{"formula": "diffusion of the Si vacancy along the coincidence interface of Si-terminated NiSi2(111) with Ti-terminated TiN(111)", "case": "7:12 supercell match, relative rotation 10.9°, with the strain (-2.8% and -2.8%) applied to TiN", "xc": "DFT (r2SCAN)", "remark": "this method missed its lab check; an idealized interface", "energy barrier to migration along [-101] [eV]": 1.55, "energy barrier to migration along [1-21] [eV]": 1.55, "migration barrier along the easiest direction, referenced to bulk [eV]": 0.17, "migration barrier in the easiest direction minus the bulk's, plus the segregation energy [eV]": 0.29}
{"formula": "the gas-phase dissociative ionization e⁻ + c-C3F6 → C3F5⁺ (SMILES F[C]1C(F)(F)C1(F)F) (rearranged) + F + 2 e⁻", "case": "parent molecule: hexafluorocyclopropane", "xc": "B2GP-PLYP-D3(BJ)//ωB97X-D3(BJ)", "remark": "this method's mean absolute error is over its lab check's limit", "0 K thermochemical limit for the reaction [eV]": 11.39}
{"formula": "a-In-Ga-Zn-O (In:Ga:Zn = 3:1:1) containing an H_i defect", "case": "site-averaged (7 sites) with 1 In + 1 Zn in the surrounding shell", "xc": "hybrid DFT (HSE06)", "remark": "a learned potential made the glass; probably too shallow; leaves out levels buried in the valence band", "filled Kohn-Sham defect level of H relative to the conduction band minimum (CBM) in the -1 charge state [eV]": -1.71}
{"formula": "an adlayer of CO on W(110)", "case": "1.14 nm² cell", "xc": "rev-vdW-DF2", "remark": "a forced packing, past saturation; lies above a mixture of thinner and denser layers in rev-vdW-DF2", "work function at a coverage of 15.8 per nm² [eV]": 6.92, "Δq_Bader per adsorbate (mean, negative for electron gain) at 15.8 nm⁻² [e]": -0.37}
{"formula": "gas-phase protonolysis TS for BF₃ + HCl → BClF₂ + HF", "case": "singlet reaction channel", "xc": "ωB97X-D3(BJ)", "B-F distance (breaking bond) [angstrom]": 1.55, "MBO(B–F) for the breaking bond": 0.68, "H-Cl distance (breaking bond) [angstrom]": 1.57, "MBO(H–Cl) for the breaking bond": 0.48, "forming B–Cl bond length [angstrom]": 2.02, "Mayer bond order (MBO) of the B–Cl bond being formed": 0.77}
{"formula": "bare (110) face of molybdenum", "case": "MoCl5 adsorbed on a full inhibitor layer of hexafluoroacetylacetone (enol) (bound by Hhfac → C5HO2F6* + ½ H2; 2.6 per nm²), slab cell with a surface area of 1.54 nm²", "xc": "optB88-vdW//r²SCAN+rVV10", "remark": "not checked against measurements; the adsorbed precursor has a lower state, perhaps behind a barrier", "molecular adsorption energy (negative if bound) [eV]": -0.62}
{"formula": "CH₂C(CH₂)N* → CH₂CN* + CH₂* over Ni-terminated δ-Ni₂Si (100) (b < a < c)", "xc": "harmonic transition-state theory on RPBE//rev-vdW-DF2", "log₁₀ of the forward rate constant k_f (s⁻¹) at 200 °C": -1.0, "log₁₀ of the forward rate constant k_f (s⁻¹) at 300 °C": 1.5, "log₁₀ of the forward rate constant k_f (s⁻¹) at 400 °C": 3.2, "log10 of the backward rate constant in site⁻¹ s⁻¹ at 300 °C and unit coverages": 1.3}
{"formula": "Al2O3 on Al0.25Ga0.75N(0001)", "case": "Al atom (bonded to 3 N at 1.89 to 1.98 Å and 1 Ga at 2.68 Å; 1.8 Å from the defect's centre; 6.2 Å into the Al0.25Ga0.75N from the interface at the Ga face (0001) of Al0.25Ga0.75N) at an N vacancy (charge -1; 6.1 Å into the Al0.25Ga0.75N from the interface at the N face (000-1) of Al0.25Ga0.75N) in a stack", "xc": "HSE06 ΔSCF", "remark": "atoms' shifts narrowly missed their lab check; one small model of the interface; the glass has partly ordered; the frozen core made Al's shifts 12% off in test molecules", "Al 2p core-level shift (CLS) referenced to the same atom in the defect-free cell [eV]": -0.62}
{"formula": "amorphous SiO₂ surface carrying 4.1 × 10¹⁴ OH/cm²", "case": "band of the Si-O stretch of OH bonded to Si (mixed with the motion of the slab's own bonds; the lower in wavenumber of 2 such; one mode per cell) at the reacting site before the step O-H* + Si(nPr)Cl3 → O-Si(nPr)Cl2* + HCl, A_cell = 1.5 nm²", "xc": "rev-vdW-DF2", "remark": "such values missed their lab check in r2SCAN+rVV10; one small patch, and a learned potential made the glass; less sure, as it couples to atoms that were held", "harmonic vibrational wavenumber ν̃ [cm⁻¹]": 897}
{"formula": "Mo(PF₃)₆ adspecies on the Si termination of tetragonal MoSi₂(112)", "xc": "optB88-vdW//rev-vdW-DF2", "remark": "the same calculation in rev-vdW-DF2 missed its lab check on binding energies", "ΔG_ads (harmonic approximation, 200 °C, 10 Pa) [eV]": 0.72, "ΔG_ads (harmonic approximation, 300 °C, 10 Pa) [eV]": 1.01, "ΔG_ads (harmonic approximation, 400 °C, 10 Pa) [eV]": 1.29}
{"formula": "wurtzite Al₀.₆₇Sc₀.₃₃N with 18.8% Zn on the cation sublattice compensated by V_N on 6.25% of N sites", "case": "stress-free, single Al₂₃Sc₁₆Zn₉N₄₅ special quasirandom structure, lowest-barrier path found without constraints for polarization reversal in 48 formula units", "xc": "r²SCAN+rVV10", "transition-state volume per cation [Å³]": 23.05, "c/a ratio at the saddle point": 1.330, "calculated E_g (at the transition state) [eV]": 1.1}
{"formula": "adsorbate-free Ru (0001) facet", "case": "F atom (bonded to Si; one of 2 alike) of intact adsorbed SiF2, surface coverage 0.99 nm⁻²", "xc": "r²SCAN+rVV10", "interatomic distance between bonded F and Si atoms [angstrom]": 1.59, "height above the topmost non-hydrogen atom of the adsorbate-free surface [angstrom]": 3.2}
{"formula": "the aqueous cleavage of the Si-Ge bond of Si(GeH3)2F-GeH3 (a cluster model of SiGe) by water", "case": "3 further explicit waters, in pure water, associative path", "xc": "PBE0-D3(BJ)/SMD//B3LYP-D4", "remark": "this method missed its lab check", "Gibbs free energy of the product complex relative to the separated reactants at 25 °C [kJ mol⁻¹]": -46.8}
{"formula": "the aqueous equilibrium [Cu(H2O)4]⁺ + C2H2O2S²⁻ ⇌ [Cu(C2H2O2S)(H2O)2]⁻ + 2 H2O", "case": "ligand, in any protonation state: thioglycolate", "xc": "r²SCAN-D4/SMD//B3LYP-D4 with no outer waters", "remark": "the same calculation in ωB97M-V/SMD missed its lab check; the method's mean absolute error on like measurements is 8.8 log units", "log10 of the stability constant at 25 °C": 25.5}
{"formula": "hydroxylated rutile SnO₂(110) with 4.7 terminal OH and 4.7 bridging OH per nm²", "case": "reaction O-H* + O-Sn(NMe2)3* → (O)2Sn(NMe2)2* + HNMe2 (later ligand exchange; following O-H* + Sn(NMe2)4 → O-Sn(NMe2)3* + HNMe2; the grafted Sn is bonded to one O and one OH of the surface), lateral cell area of 1.29 nm²", "xc": "RPBE//r²SCAN+rVV10", "remark": "r2SCAN+rVV10 missed its lab check on barriers; a lower path may exist; other bonds change too; sensitive to the slab's thickness", "reverse activation energy from the adsorbed products [eV]": 0.54, "overall activation energy, largest rise from any state to a later one, with desorption included [eV]": 0.30}
{"formula": "hydroxylated α-Al₂O₃(0001) surface with 15.3 bridging OH groups per nm²", "case": "Al atom (bonded to 2 C and Cl, and to O of the surface) of intact adsorbed AlMe2Cl, surface coverage 0.73 nm⁻²", "xc": "PBEsol ΔSCF on r²SCAN+rVV10 geometries", "remark": "not checked against measurements", "Al 2p3/2 XPS chemical shift vs. gas-phase Al(CH3)2Cl (its Al bonded to 2 C and Cl) [eV]": -2.94}
{"formula": "polar Pca2₁ phase of Hf₀.₅Zr₀.₅O₂ with 6.25 cat.% Gd and compensating vacancies on 1.56% of O sites", "case": "(001) film, biaxial strain ε = +2%, one quasi-random cation arrangement in a Hf₁₅Zr₁₅Gd₂O₆₃ cell", "xc": "r²SCAN+rVV10", "mean Born charge of gadolinium [e]": 4.01, "mean Born charge of hafnium [e]": 5.22, "mean Born charge of zirconium [e]": 5.28, "mean Born charge of oxygen [e]": -2.63}
{"formula": "gas-phase reaction As(OMe)3 + NH3 → As(NH2)(OMe)2 + MeOH", "xc": "r²SCAN-D4//PBE0-D3(BJ)", "remark": "not checked against measurements; the barrier from the reactants' complex may be much higher", "single-step enthalpy of the transition state relative to separated reactants at 298 K [kJ mol⁻¹]": 109.3}
{"formula": "Gd,Si-codoped polar orthorhombic (Pca2_1) ZrO₂ with Gd on 6.25% and Si on 3.12% of the cation sites and compensating vacancies on 1.56% of the O sites", "case": "zero stress, single Zr₂₉Gd₂SiO₆₃ SQS, single domain, axis 1 ∥ long axis, axis 3 ∥ P (fluorite reference)", "xc": "hybrid DFT (HSE06)", "remark": "not checked against measurements", "piezoelectric charge coefficient (d31) [pm/V]": -0.9, "piezoelectric charge coefficient (d32) [pm/V]": -2.2, "piezoelectric charge coefficient (d15) [pm/V]": 1.8, "piezoelectric charge coefficient (d24) [pm/V]": 12.3}
{"formula": "β-Si₃N₄(0001) surface with 6.0 NH₂ groups and 6.0 NH groups per nm²", "case": "etch step (*N)2SiF2 + HCOOH(g) → (*N)SiF2(OCHO) + *NH (HCOOH breaking the Si-N back bond; once the site has reacted with 1 HF; the site also has a dative bond to *NH2), 1.50 nm² slab model", "xc": "HSE06-D3(BJ)//r²SCAN+rVV10", "remark": "other bonds change too", "calculated electronic band gap of the product-adsorbed thin slab, with surface states included [eV]": 4.48}
{"formula": "the gas-phase ion-pair formation e⁻ + C2H3 → CH2⁺ + CH⁻ + e⁻", "case": "parent molecule: vinyl radical", "xc": "ωB97M-V//ωB97X-D3(BJ)", "remark": "not checked against measurements", "0 K thermochemical limit for the reaction [eV]": 16.09}
{"formula": "amorphous phase of In-Ga-Zn-O with 5:1:3 cation stoichiometry", "case": "O atom (bonded to 1 In, 1 Ga and 2 Zn; 3.30 Å from the defect) at an O vacancy holding one H (charge -1; as H on metal; the missing O was bonded to 2 In, 1 Ga and 1 Zn; nearest metals In at 1.8 Å, In at 1.9 Å, In at 2.7 Å, In at 3.3 Å and Ga at 3.6 Å)", "xc": "LAK on r²SCAN geometries", "remark": "such values missed their lab check; a learned potential made the glass; it may ionize in a larger cell; metals trap two of the electrons, and in HSE06 such forms are almost never as stable as charge +1", "¹⁷O NMR quadrupolar coupling parameter C_Q [MHz]": 2.23}
{"formula": "the aqueous conversion of [Fe(OH)2(H2O)3] (distorted trigonal bipyramidal, quintet) to [Fe(OH)2(H2O)] (trigonal planar, quintet)", "case": "balanced by liquid water", "xc": "r²SCAN-D4/SMD//B3LYP-D4 with no outer waters", "remark": "not checked against measurements", "standard-state Gibbs free energy change (25 °C) [kJ mol⁻¹]": 8.8}
{"formula": "an N dangling bond (backed by two Si) near the interface of Si3N4 on Si(001)", "case": "4.4 Å into the amorphous Si3N4 from interface 1, total charge 0, reaction: N• + H2 → N-H + H", "xc": "LC-ωPBE", "remark": "one path at one site in one model; not checked against measurements", "apparent reaction barrier measured from the isolated neutral dangling bond and gaseous H₂ [eV]": 0.71, "total-energy change from separated reactants to separated products [eV]": -0.27}